Computed values

| Crystal | System | Method | Remark | ⁹¹Zr nuclear quadrupole coupling constant (NQCC) [MHz] | Integrated spin magnetization in the atom's Voronoi volume [electrons] |
|---|---|---|---|---|---|
| monoclinic zirconia | Ca(Zr)-V(O) complex, charge +1, spin 1/2, on the O site with 3 Zr at a mean 2.09 Å, about C1 symmetry, nucleus: Zr with 7 O at 2.05 to 2.25 Å, 2.25 Å from the atom with the most spin | r²SCAN on HSE06 geometries | this charge is never the stable one | -29.6 | -0.014 |